HSEsol predicts that the (100) surface plane of TaNb2Ge2 (space group #127) (6.8 Å thick film) (remark: doubtful: it includes the strain energy of another functional's geometry) has a γ_surf of 2.61 J/m2.
r2SCAN gives the (10-10) surface of Ca3Mg4 (space group P63/m) (8.1 Å film) a mean nearest-neighbour distance of 3.225 angstrom, a slab thickness between the outermost nuclei of 7.592 angstrom and a minimum interatomic distance of 3.031 angstrom.
PBEsol gives a slab model of the (101) surface of Au2In (about 9 Å thick, with copper in place of the outermost indium) (remark: doubtful) a density of states within about 0.2 eV of the Fermi energy of 0.214 states/eV per atom.
HSE06 gives Br substituting for B in V3B2 (space group P4/mbm) (1 in 12) a ΔE_sub of 5.42 eV.
SevenNet-0 (machine-learned potential) predicts that a Cd-on-Hg substitution (site 1 of 3) in Hg3Zn4Te7 (space group #1) (1/6 substitution) has a ΔE_sub of -0.59 eV.
HSE06 predicts that RuBiAs (space group #14) has a density of states within about 0.4 eV of the Fermi energy of 0.485 states/eV per atom.
LDA predicts that a neutral Ga vacancy (site 3 of 3) in YFe6Ga6 (space group Immm) (26-atom cell, from the pure elements) (remark: doubtful: it includes the strain energy of another functional's geometry) has a ΔEf of 2.92 eV.
HSE06 predicts that Ta6VFe (space group #139) has a calculated band gap Eg of 0.00 eV.
r2SCAN gives Ti4WGe3 (space group #140) an enthalpy of formation of -0.63 eV/atom.
HSE06 gives KRbZrCl4Br2 (space group #82) a volume of 32.8 A^3/atom.
HSE06 predicts that an Ir-on-Rh substitution in RhZn7 (space group #225) (1/4 substitution) has a density of states within about 0.4 eV of the Fermi energy of 0.294 states/eV per atom.
HSE06 predicts that La3Pt3Ni (space group Imm2) has a calculated band gap Eg of 0.00 eV.
SevenNet-l3i5 (machine-learned potential) gives NaAlSe2 (space group #140) an enthalpy of formation of -1.04 eV/atom.
r2SCAN+rVV10 predicts that a neutral Fe monovacancy (site 3 of 3) in Ti4Fe3Pd (space group #123) (32-atom supercell, elemental reference states) (remark: doubtful: it includes the strain energy of another functional's geometry) has a ΔEf of 1.48 eV.
HSE06 predicts that the (100) surface plane of SrLa4Te5 (space group #139) (9.1 Å thick film) has an E_vac − EF of 2.68 eV.
HSE06 gives Cu substituting for Fe in ScFe4Ga (space group F-43m) (1 in 16) a density of states within about 0.4 eV of the Fermi energy of 0.405 states/eV per atom, a spin polarization P close to the Fermi level of -24.89 %, a total spin moment per cell of 39.56 μ_B and a largest atomic spin magnetic moment of 3.047 μ_B.
r2SCAN predicts that Nb substituting for Al in Pt3Al (space group I4/mcm) (12.5% Nb) has a lattice parameter along the a axis of 5.509 angstrom, a lattice parameter c of 7.830 angstrom, a ⟨dNN⟩ (dopant site, 12-fold coordination) of 2.764 angstrom and a relative change in volume per atom of 0.694 %.
HSE06 predicts that HfSbTe (space group #71) (remark: doubtful: it includes the strain energy of another functional's geometry) has an enthalpy of formation of -0.78 eV/atom.
r2SCAN gives Sr2CaNi9 (space group #160) a density of states within about 0.4 eV of the Fermi energy of 0.870 states/eV per atom, a spin polarization P close to the Fermi level of -51.49 %, a largest atomic spin magnetic moment of 0.477 μ_B and an energy of mixing ΔE_mix (reference states: CaNi3 and SrNi3, both in space group R-3m) of 3.651 meV atom⁻¹.
WC+SOC predicts that Sc4ZrPd5 (space group #123) has a density of states within about 0.4 eV of the Fermi energy of 0.801 states/eV per atom.
r2SCAN predicts that the (010) surface of LaAu3Ge (space group Cm) (6.5 Å film) (remark: doubtful: it includes the strain energy of another functional's geometry) has a γ_surf of 0.97 J/m2.
HSE06 predicts that neutral antisite Ga on the Sc sublattice (14-fold site) in Sc5Ga2Si (space group #69) (supercell size: 32 atoms) has a density of states within about 0.4 eV of the Fermi energy of 0.628 states/eV per atom.
optPBE-vdW predicts that a neutral H interstitial in Zr5Ge4 (space group #193) (supercell size: 36 atoms) has a density of states within about 0.4 eV of the Fermi energy of 0.476 states/eV per atom.
HISS predicts that a (100) film of Ti5Sn (about 8 Å thick, with Hf for the outermost Ti) has an E_vac − EF of 4.20 eV.